- Ca2CoSbO6 [P21/c]: r2SCAN+U rms vibrational amplitude of Sb in the a direction at 298 K 0.054 Å, b-axis RMS displacement of Sb at 298 K 0.054 Å, Sb c-axis RMS displacement at 298 K 0.054 Å, rms vibrational amplitude of O in the a direction at 298 K 0.079 Å, b-axis RMS displacement of O at 298 K 0.080 Å, O c-axis RMS displacement at 298 K 0.081 Å